Simulation summary

a short-circuited metal-ferroelectric-metal capacitor of P4mm PbTiO3(001) with SrO-terminated SrRuO3(001) as the metal (17 cation planes thick, ending in TiO2, cubic perovskite SrRuO3 strained to fit the film, abrupt single-domain model, with Hf in place of all the outermost cations at its top interface, polarized away from the top interface) was studied in r2SCAN+rVV10 (remark: not checked against measurements; carriers spilled into the film in r2SCAN+rVV10, so barriers and fields reflect a pinned band edge, not the interface), where its fraction of the bulk out-of-plane polarization retained at the center of the film equals 71 %.